Calculated properties

formula & system & theory & remark & frozen-atom removal energy (to take neutral Mg far away with every atom frozen) [eV] \\
\hline
Cl-modified MgO(100) (O → 2 Cl, 2.8 per nm²), initially bare & recoil ejection of Mg from the surface, outward normal recoil of Mg (1 Mg-O, 3 Mg-Cl surface bonds, depth 0.40 Å below the top atom), cell area 1.41 nm², 0 K & HSE06 on r2SCAN geometries & not checked against measurements & 9.92 \\